Ge0.119Ti0.881O2 (P42/mnm), random alloy by HSE06 -> computed energy gap including spin-orbit interaction 3.43 eV
TaTe8Ti3 (R-3m, no. 166) by r²SCAN+rVV10 -> single-layer thickness (outermost atoms, center to center) 3.48 Å, single-layer strain on separation from the parent crystal 0.0 %, bulk interlayer spacing 6.93 Å, minimum interlayer atom–atom distance 4.07 Å
Sr6YGa(BO3)6 (R-3), (31-42) surface, ending in Sr (out of Sr3B3O4) over O, half a plane of O, half a plane of O, Sr2B3O4 (out of Sr3B3O4) and 2 O by r2SCAN -> energy of occupied surface states above the valence band maximum 1.18 eV, lowest empty surface level below the bottom of the conduction band 0.86 eV, isotropic surface stress f (tensile positive) 0.2 N/m
Au2SnSrZn(112) surface (I-4m2, no. 119), Au-terminated, with SrZnSn beneath by r2SCAN -> surface formation energy 0.62 J m-2
layered perovskite NaO4TiY(211) surface (Pbcm, no. 57), Na2O-terminated, with 2 O beneath, from the bulk band edges by r2SCAN -> electron affinity (EA) 3.30 eV
D023 TiAl3 (I4/mmm), (001) surface, ending in Al over Ti and, on the other side, ending in 2 Al over Al by r2SCAN -> avg. surface energy γs 1.76 J m-2, mean tensile surface stress τ (in-plane average) 0.2 N/m
double perovskite O6SbSr2Y, Sr vacancy by r²SCAN with HSE06 band edges -> E_ZPL (electron capture, initial charge -1) 4.29 eV, Franck–Condon shift for electron capture at charge -1 1.28 eV, ⟨ħω⟩ (e⁻ capture, initial q = -1) 53 meV, lower limit on the Huang–Rhys factor for electron capture by a center of charge -1 24.2, classical barrier height Eb for radiationless electron capture at defect charge -1 1.78 eV, emission maximum assuming radiative electron capture by a center of charge -1 3.01 eV
Ca(OH)Cl (calcium chloride hydroxide) (P6_3mc, no. 186), (10-10) facet, terminated by half a layer of O2H2, with CaCl beneath, from the bulk band edges by HSE06 -> E_vac − E_VBM 8.37 eV
MgO (magnesia), N-on-O substitution paired with a Ga-on-Mg substitution by r2SCAN -> lowest total energy found for defects 3.64 Å apart minus that of the nearest pair in the 0 charge state 0.83 eV, lowest total energy found for defects 4.7 Å apart minus that of the nearest pair in the 0 charge state 0.82 eV
GaAs (gallium(III) arsenide), Li in an interstitial position paired with a Ga vacancy by HSE06 (remark: the atom fills the vacancy; v_Ga can rearrange into a lower defect) -> binding energy (EF at the VBM, > 0 is attractive) 0.86 eV, binding energy (EF at midgap, > 0 is attractive) 2.27 eV, binding energy (EF at the CBM, > 0 is attractive) 2.29 eV, binding energy (neutral pair from neutral constituents, > 0 is attractive) 2.21 eV
Zn0.875Mg0.125Al2O4 (Fd-3m, no. 227), random substitutional alloy by r2SCAN -> mean Zn–O NN distance 1.95 Å, mean Mg–O NN distance 1.94 Å
ordered ZnSe0.875S0.125 (F-43m, no. 216), Li-on-Zn substitution, Wyckoff 16e, x = 0.62, y = 0.62, z = 0.62 by HSE06 -> (0/-1) charge transition level above the VBM 0.12 eV, (0/-1) charge transition level below the CBM 2.35 eV